DFT results

Within r2SCAN+rVV10, Pd(AsF₆)₂ in #2 (absolute temperature 300 K) is found to have a frequency below which phonons contribute 50% of κ_L in 100 nm grains of 45 cm^-1 and a frequency below which phonons contribute 90% of κ_L in 100 nm grains of 184 cm^-1.

BaW₂TeO₉ in #4 (absolute temperature 600 K) was studied in r²SCAN, where its frequency below which phonons contribute 50% of κ_L in 100 nm grains equals 42 cm^-1 and its frequency below which phonons contribute 90% of κ_L in 100 nm grains equals 392 cm^-1.

MnTaO₄ in #12 (absolute temperature 300 K) was studied in r2SCAN+U, where its frequency below which phonons contribute 50% of κ_L in 100 nm grains equals 85 cm^-1 and its frequency below which phonons contribute 90% of κ_L in 100 nm grains equals 276 cm^-1.

strontium orthostannate (Sr₂SnO₄) in #55 (absolute temperature 600 K) was studied in r²SCAN, where its frequency below which phonons contribute 50% of κ_L in 100 nm grains equals 83 cm^-1 and its frequency below which phonons contribute 90% of κ_L in 100 nm grains equals 219 cm^-1.